Calculated properties

[r²SCAN on r²SCAN+rVV10 geometries] bare, unpassivated (10-10) AlN, surface Al atom (bonded to 3 N, and to I of the adsorbate; 0.1 Å below the adsorbate-free surface's top heavy atom) beside reacted SiH2I2 (split into H2ISi (on Al and N) and I (on Al)), coverage 1.08 × 10¹⁴ cm⁻² (remark: other products may be lower): Al Bader charge (ground state) = 2.36 e, atoms-in-molecules (AIM) charge on Al with the core vacancy present and its charge counted = 2.48 e
[DFT (r2SCAN)] zinc-blende AlAs, As vacancy paired with a H interstitial (V_As–H_i), defect charge of -2: q_Bader(Al) averaged over 2 atoms 4.1 Å from the defect center = 1.97 e, q_Bader(As) averaged over 2 atoms 4.4 Å from the defect center = -2.01 e, q_Bader(As) averaged over 3 atoms 4.7 Å from the defect center = -1.96 e, net Bader charge of one aluminum atom located 5.1 Å from the centre of the defect = 1.95 e
[r²SCAN on r²SCAN+rVV10 geometries] hydroxylated (0001) slab of hexagonal La2O3 (OH coverage: 10.0 nm⁻²), Al atom (in CH3AlCl; bonded to C and Cl, and to 2 O of the surface) of the adsorbed product of the step O-H* + AlMe2Cl → O-AlMeCl* + CH4, coverage 0.83 × 10¹⁴ cm⁻² (remark: one of several forms of this termination; the surface is metastable, as it has a lower form; the product may have lower forms): Al Bader charge (ground state) = 2.39 e
[r²SCAN on r²SCAN+rVV10 geometries] clean amorphous Al2O3 surface, surface Al atom (bonded to 5 O, and to F of the adsorbate; 0.9 Å below the adsorbate-free surface's top heavy atom) beside reacted WF6 (split into F5W (on Al and O) and F (on Al)), coverage 0.90 × 10¹⁴ cm⁻² (remark: one small patch, and a learned potential made the glass; other products may be lower): Al Bader charge (ground state) = 2.52 e, atoms-in-molecules (AIM) charge on Al with the core vacancy present and its charge counted = 3.00 e